Crystal  Space group  Case  Functional  Remark  Result
HfGeO4  Cmmm  +3% biaxial strain in the (001) plane  DFT-r2SCAN  without LO-TO splitting  highest optical phonon frequency at Γ 769 cm⁻¹
monoclinic Ca₂N₂F  C2/c  -2% biaxial strain in the (001) plane  DFT-HSE06  -  density of electronic states g(E) within roughly 0.2 eV on either side of the Fermi level 0.151 states/eV per atom; total energy per atom referenced to zero strain 4.730 meV/atom; mean in-plane stress σ∥ (positive = tensile) -2.552 GPa